When WOBr<sub>3</sub> (C2/m) (uniaxially strained by -1% along [100]) is calculated with r2SCAN+rVV10, the density of states within about 0.2 eV of the Fermi energy is 0.872 states/eV per atom.

We ran r²SCAN on MoAs (P-6m2) (uniaxially strained by -3% along [0001]) and found that its density of states within about 0.2 eV of the Fermi energy is 0.496 states/eV per atom, its mean Fermi speed is 5.028 10⁵ m/s, its direction-averaged Drude plasma frequency is 4.867 eV, its in-plane Drude plasma frequency is 4.670 eV, its ħω_p,c is 5.240 eV and its orientationally averaged ρλ figure of merit is 12.20 10⁻¹⁶ Ω m².

We ran r2SCAN+SOC on AgCuHgPbSe4 (I-4) and found that its density of states within about 0.2 eV of the Fermi energy is 0.212 states/eV per atom.

We ran HSE06 on Ti2TaSn (Ama2) and found that its density of states within about 0.2 eV of the Fermi energy is 1.035 states/eV per atom.

When Mg<sub>6</sub>AlSn (P4/mmm) is calculated with r²SCAN, the density of states within about 0.2 eV of the Fermi energy is 0.400 states/eV per atom.

We ran r²SCAN on Fe<sub>5</sub>Ni (P4/mmm) (remark: not the ground state) and found that its density of states within about 0.2 eV of the Fermi energy is 0.682 states/eV per atom, its spin polarisation of the electronic states near the Fermi level is -61.26 % and its highest spin moment of any atom is 2.882 μ_B.

When YZnGa<sub>2</sub> (P4/mmm) is calculated with r2SCAN+SOC, the density of states within about 0.2 eV of the Fermi energy is 0.270 states/eV per atom and the mean Fermi speed is 9.141 10⁵ m/s.

When CuCoP (P4/nmm) is calculated with PBEsol, the density of states within about 0.2 eV of the Fermi energy is 0.766 states/eV per atom, the spin polarisation of the electronic states near the Fermi level is 4.42 % and the highest spin moment of any atom is 0.116 μ_B.